Q: What does GGA-PBEsol give for monoclinic (P21/c) ZrO2 with Gd on 12.5% of the cation sites and compensating vacancies on 3.12% of the O sites (clamped to the polar phase's (111) plane at +2% biaxial strain, in its own lowest orientation, one quasi-random Zr28Gd4O62 cell) (remark: not checked against measurements)?
A: The mean static permittivity (at fixed strain) is 21.6, the static permittivity normal to the film (at fixed strain, with its long axis at about 55° to the film's normal, its twofold axis at about 55° to the film's normal and the normal within its obtuse angle) is 21.8, the mean optical permittivity is 5.28, the lowest principal static permittivity (at fixed strain) is 18.6, the middle principal static permittivity (at fixed strain) is 22.4 and the highest principal static permittivity (at fixed strain) is 23.9.